First-principles data

formula	space group	case	functional	E_form [eV/atom]	measured
CaNiSnN2	P2_1/m, no. 11	-	DFT (r2SCAN)	-0.41	-
Zr3Cu5	C2/c, no. 15	-	DFT (r2SCAN)	-0.16	-
Y2CoTi2N5	P-1	-	DFT (r2SCAN)	-1.55	-
Sr2TiSiO6	P21/m	no spin	DFT (r2SCAN)	-3.28	-
Cs3PrN2	P-42_1m, no. 113	-	DFT (r2SCAN)	-0.37	-
Ta5Si6	P4/mbm, no. 127	-	DFT (r2SCAN)	-0.36	-
MnO2	Pbcn, no. 60	-	r²SCAN+U	-1.82	MnO2 (Braunstein): formation enthalpy = -520 kJ/mol (298 K)
Ba6Ca3SiSb2N2	P-3m1, no. 164	-	r²SCAN+rVV10	-0.87	-
Cu3InO6	P-3m1, no. 164	-	DFT (r2SCAN)	-0.83	-
B2N2Se	P1	-	DFT (r2SCAN)	-1.08	-
Gd2RuO5	C2/c, no. 15	-	DFT (r2SCAN)	-2.73	-
Hf2TiNbGa2	P-3m1, no. 164	-	DFT (r2SCAN)	-0.41	-